Calculated properties

ordered Ge0.25Si0.75 in R3m, #160, +0.8% biaxial strain parallel to (0001) by GFN1-xTB (tight binding) => atomic volume 22.8 A^3/atom
Zr2HfC2N in P-3m1, #164 by r2SCAN => N(E) within ~0.2 eV of EF 0.164 states/eV per atom, orientationally averaged unscreened plasma frequency 5.322 eV, free-carrier plasma energy in the ab plane 5.737 eV, ħω_p,c 4.375 eV, ρ0λ averaged over transport directions 16.02 10⁻¹⁶ Ω m², bulk resistivity × MFP, basal plane 13.80 10⁻¹⁶ Ω m²
WPtAg in P4/nmm, #129 by BLYP => atomic volume 17.3 A^3/atom
MnZnSe2 in R-3m, #166 by HSE06 (remark: not the ground state) => net magnetization 1.25 μB per atom
Ta2S5 in C2/c, #15 by r2SCAN => electron effective mass m* 0.28 m_e
CsKS in R-3m, #166 by r2SCAN => electron effective mass m* 0.37 m_e
TiPt6Pd in P4/mmm, #123, P = 15 GPa by LDA => N(E) within ~0.2 eV of EF 0.847 states/eV per atom
antifluorite Rb2S in Fm-3m by r2SCAN => theoretical lowest direct bandgap 2.729 eV
Sc3SbTe2 in Immm, #71 by PBEsol => elastic Debye temperature θD 284.4 K
Mg2La2Li2Si3Ge in C2, #5 by vdW-DF-cx => N(E) within ~0.2 eV of EF 0.498 states/eV per atom
Ga2CO in P-4m2, #115 by HSE06 (remark: doubtful: it includes the strain energy of another functional's geometry) => formation enthalpy -0.65 eV/atom
Li3TaS3Te in R3m by LDA (remark: doubtful: it includes the strain energy of another functional's geometry) => formation enthalpy -1.05 eV/atom